First-principles data

## V2MoReSeS7, sheet, on the lattice of W2MoReSeS7
HSEsol results
highest spin magnetic moment among all atomic sites: 0.748 μB